Calculated properties

Formula & Symmetry & System & Theory & Remark & Result \\
\hline
single Mn atom adsorbed on Si(111) with a monolayer of F (one atop each top-layer Si atom) & - & - & transition-state theory on HSE06//r2SCAN+rVV10 with r2SCAN+rVV10's prefactor & the same calculation in r2SCAN+rVV10 missed its lab check on barriers; the program warned about an electronic state; functionals disagree on its spin; an idealized termination & hopping rate per path in the easiest direction at 25 °C 1.6e+10 s⁻¹; hopping rate per path in the easiest direction at 100 °C 4.3e+10 s⁻¹ \\
Al_n (n = 3) on bare rutile-phase TiO$_{2}$(110) & - & before reaction with the surface & DFT-PBEsol & the same calculation in r2SCAN+rVV10 missed its lab check; an atom lies within the surface; the lowest form lies wholly beneath the top layer; the two forms lie at unlike depths, so it's no preference of shape; depends on the slab's thickness & energy of the heaped or upright form relative to the flat-lying form 2.98 eV \\
near-interface P_In in the pseudomorphic In$_{0.5}$Ga$_{0.5}$As/InP(001) heterostructure & - & 6.8 Å from the interface 1 plane, in InP, coordinated to 4 P & hybrid DFT (HSE06) & one site in one model; this method missed its lab check; includes rebonding & ε$_{vert}$(+2→+1) − E$_{VBM}$(In$_{0.5}$Ga$_{0.5}$As) 0.75 eV; ionic relaxation energy in charge state +1 after a vertical transition from charge state +2 0.28 eV; ε$_{vert}$(+1→+2) − E$_{VBM}$(In$_{0.5}$Ga$_{0.5}$As) -0.02 eV; ionic relaxation energy in charge state +2 after a vertical transition from charge state +1 0.49 eV; total mass-weighted displacement, +2/+1 4.1 amu^½ Å \\
SrTiO$_{3}$ (perovskite, 8 f.u. cell, 4 Ca in place of Sr) & - & one SQS, (111) film clamped to the SrRuO$_{3}$ lattice, space group P1, pseudocubic axes a ≤ b ≤ c & r2SCAN+rVV10 & not checked against measurements & a-axis lattice constant 3.869 Å; unit cell parameter b 3.877 Å; c-axis length 3.916 Å; V$_{cell}$/Z 58.73 Å³ \\
hydrogen transfer to the surface (SiH$_{3}$Cl* → SiH$_{2}$Cl* + H*) on Si-terminated C54-TiSi$_{2}$(111) with an initial F adatom density of 15.4 nm⁻² & - & supercell area of 1.36 nm² & rev-vdW-DF2 & the layer has a lower arrangement that the search missed; the barrier may be too high, as the path starts above the reactants' lowest state; the surface itself rearranges; counts from the reactant's rearranged layer; the top may be too high, as its layer is in a higher form than the reactant's; may include a further rebuilding of the surface & TS Si···H distance (bond cleavage) 1.87 Å; abs(ν$_{imag}$) at the TS, rigid slab 268 cm-1; Q$_{ads}$^TS (Bader, net) -0.21 e; ΔZPE‡ (forward) -0.04 eV \\
dissociation of adsorbed CH$_{3}$CH$_{2}$I into adsorbed C$_{2}$H$_{5}$ and I on CO-precovered Mo(110) (10.7 CO per nm²) & - & supercell area of 1.12 nm² & RPBE//rev-vdW-DF2 & - & reverse E$_{a}$ relative to isolated adsorbed products 1.07 eV; energy of the activated complex relative to the reactant in the gas phase 2.73 eV; change in transition-state energy from the clean surface, with both energies relative to the gas 2.97 eV \\
In-Zn-O in the amorphous phase (In:Zn at. ratio 5:1) & - & O atom (bonded to 4 In at 2.09 to 2.38 Å), pristine structure from quench run 5 & LAK on r2SCAN geometries & such values missed their lab check; a learned potential made the glass & electric quadrupole coupling constant C_Q of the O-17 nucleus 3.06 MHz \\
4H-SiC & P63mc & B on C's site next to S on C's site, 4H polytype, charge 0, spin 1/2, on the hexagonal site of C and the quasi-cubic site of C, about C1 symmetry, nucleus: C with 4 Si at 1.84 to 1.89 Å, 1.84 Å from the atom with the most spin & PBEsol on HSE06 geometries & probably depends on the cell's size & isotropic ¹³C hyperfine coupling constant 33.1 MHz; ¹³C anisotropic hyperfine parameter b (A∥ = a + 2b) 0.66 MHz; net unpaired spin inside the atomic Voronoi polyhedron 0.025 electrons \\